First-principles data

Na2MoWIn4F12 in I4/mmm
functional: DFT (LDA)
remark: doubtful: it includes the strain energy of another functional's geometry
ΔHf: -2.3 eV atom⁻¹

MgB2C2 in Pnnm, neutral carbon-on-boron antisite defect, 60 atoms per supercell
functional: DFT (r2SCAN)
remark: doubtful: the moment doesn't fit the electron count, so bands are partly filled on this k-mesh
total spin magnetic moment of the cell: 0.697 Bohr magnetons
highest spin moment of any atom: 0.130 Bohr magnetons

W3O8 in P2/c, Ta substituting for W (site 1 of 2), 1 in 12
functional: vdW-DF-cx
remark: doubtful: it includes the strain energy of another functional's geometry
substitutional energy: -2.8 eV

Co3Si in Cmcm, (0 0 1) facet, 5.5-Å-thick slab
functional: PET-OMat-S (machine-learned potential)
surface formation energy: 2.4 J/m²

AcZnAsO in P4/nmm, (1 0 1) facet, 3.8-Å-thick slab
functional: DFT (r2SCAN)
conduction band minimum below the vacuum level: 2.0 eV

Sc2Zn3Si in Fmmm, neutral scandium monovacancy (next to 2 Sc, 4 Si and 8 Zn), 36-atom cell, chemical potentials of the pure elements
functional: PET-OMat-S (machine-learned potential)
E_f: 2.4 eV

cubic ReO3 in Pm-3m, N substituting for O, 8.33% N
functional: hybrid DFT (HSE06)
density of states within about 0.4 eV of the Fermi energy: 0.161 states/eV per atom

Pd6SnBi2 in Cm, Sb substituting for Sn, 1 in 4
functional: DFT (r2SCAN)
density of states within about 0.4 eV of the Fermi energy: 0.371 states/eV per atom

TaWC2 in P-6m2, (11-20) surface, 5.9 Å film
functional: DFT (r2SCAN)
density of states within about 0.2 eV of the Fermi energy: 0.604 states/eV per atom

Sr2TcO4 in I4/mmm, (0 0 1) facet, 12.8-Å-thick slab
functional: DFT (LDA)
remark: doubtful: it includes the strain energy of another functional's geometry
surface formation energy: 0.9 J/m²

ScCo2Sn in P4/mmm
functional: hybrid DFT (HSE06)
density of states within about 0.4 eV of the Fermi energy: 0.285 states/eV per atom
spin polarization near the Fermi level: 3.90 %
Voigt–Reuss–Hill shear modulus: 68.47 GPa
Hill-averaged Young's modulus: 152.2 GPa
C11: 205.3 GPa
C12: 34.80 GPa

AgZn2AlS4 in I-42m
functional: CAM-B3LYP
volume per atom: 21 Å3/atom

Ti2TaRu6Al3 in P-3m1
functional: r2SCAN-L
density of states within about 0.4 eV of the Fermi energy: 0.695 states/eV per atom

Co5Ni4CuAg2 in Cm
functional: MACE-MPA-0 (machine-learned potential)
K0: 157 GPa

YBiO4 in I4_1/amd
functional: DFT (PBEsol)
ΔHf: -1.9 eV atom⁻¹

BSF in P2_1/m, neutral fluorine monovacancy, 24 atoms per supercell
functional: rVV10
theoretical largest energy gap near the Fermi level: 1.747 eV
theoretical highest occupied to lowest unoccupied eigenvalue gap: 1.086 eV

ordered MgIn0.5Ga0.5 in P4/mmm, neutral indium-on-magnesium antisite defect, 32-atom cell, chemical potentials of the pure elements
functional: GAM
E_f: 0.2 eV

Ti2As in P31m, hafnium dopant on a titanium site (11-fold site), 1-in-18 replacement
functional: OFR2
remark: doubtful: it includes the strain energy of another functional's geometry
substitutional energy: -0.1 eV

6H-ZnS, mercury dopant on a zinc site (site 1 of 3), 1-in-24 replacement
functional: hybrid DFT (HSE06)
theoretical largest energy gap near the Fermi level: 3.035 eV
theoretical highest occupied to lowest unoccupied eigenvalue gap: 3.035 eV
observed: undoped ZnS (6H, P63mc): band gap 3.84 eV

ordered Mg0.5Zn0.5Te in Pna2_1, (1 0 0) facet, 11.4-Å-thick slab
functional: DFT (r2SCAN)
conduction band minimum below the vacuum level: 3.1 eV

Nb2Mn3Ge in R-3m, tantalum dopant on a niobium site, 25% Ta substitution
functional: SOGGA
density of states within about 0.4 eV of the Fermi energy: 1.024 states/eV per atom
spin polarization near the Fermi level: 44.11 %
total spin magnetic moment of the cell: 5.636 Bohr magnetons
highest spin moment of any atom: 1.076 Bohr magnetons

Nb5V in C2/m, (0 1 0) facet, 13.6-Å-thick slab
functional: DFT (PBEsol)
density of states within about 0.2 eV of the Fermi energy: 1.397 states/eV per atom

PdNi5 in P-3m1, platinum dopant on a nickel site (site 3 of 3), 20% Pt substitution
functional: LDA (VWN)
density of states within about 0.4 eV of the Fermi energy: 1.559 states/eV per atom
spin polarization near the Fermi level: -53.06 %
total spin magnetic moment of the cell: 3.095 Bohr magnetons
highest spin moment of any atom: 0.733 Bohr magnetons

BaCaRuAlO6 in F-43m
functional: hybrid DFT (HSE06)
remark: not the ground state
theoretical band gap: 1.8 eV

La4Hf2TiO12 in R-3
functional: DFT (r2SCAN)
volume per atom: 13 Å3/atom

MnPt3O8 in R-3m, atomically thin sheet, 2 monolayers
functional: GAM
remark: not the ground state
conduction band minimum below the vacuum level: 6.0 eV

ordered Mg0.5Zn0.5Ni2 in F-43m, gallium dopant on a zinc site, 1-in-4 replacement
functional: SCAN
density of states within about 0.4 eV of the Fermi energy: 0.919 states/eV per atom

CuInSn2 in P4/mmm, (1 1 0) facet, 6.8-Å-thick slab
functional: AM05
theoretical band gap: 0.0 eV

alpha-MoB2 in P6/mmm
functional: DFT (r2SCAN)
density of states within about 0.4 eV of the Fermi energy: 0.482 states/eV per atom

W5AlN6 in P3m1, neutral W vacancy (site 1 of 5), 48-atom cell
functional: DFT (r2SCAN)
density of states within about 0.4 eV of the Fermi energy: 0.469 states/eV per atom

L12-ordered CoPt3, magnesium dopant on a platinum site, 1-in-24 replacement
functional: HSE12s
density of states within about 0.4 eV of the Fermi energy: 0.528 states/eV per atom
spin polarization near the Fermi level: -11.23 %
highest spin moment of any atom: 2.679 Bohr magnetons

mcbirneyite (Cu3V2O8), silver dopant on a copper site (5-fold site), 1-in-6 replacement
functional: DFT (PBEsol)
remark: doubtful: the moment doesn't fit the electron count, so bands are partly filled on this k-mesh
density of states within about 0.4 eV of the Fermi energy: 0.327 states/eV per atom
spin polarization near the Fermi level: -14.63 %
total spin magnetic moment of the cell: 3.339 Bohr magnetons
highest spin moment of any atom: 0.546 Bohr magnetons